Computed values

r2SCAN meta-GGA gives ScNaO2 [I-42d] a calculated band gap of 4.51 eV.